Simulation summary

crystal, method, remark, ΔE_diss(0 K) [eV]
H atom loss from gaseous NbH2 to form NbH, PBE0-D3(BJ)//ωB97X-D3(BJ), not checked against measurements, 2.57
gas-phase dissociation GeMeI → GeI + CH3, r2SCAN-D4//ωB97X-D3(BJ), not checked against measurements, 2.42